- H-terminated diamond(110), reaction H* → H(g) (desorption of a radical) at a surface C atom, surface cell area 1.07 nm²: rev-vdW-DF2//r2SCAN+rVV10 (remark: not checked against measurements) energy cost of desorption 4.34 eV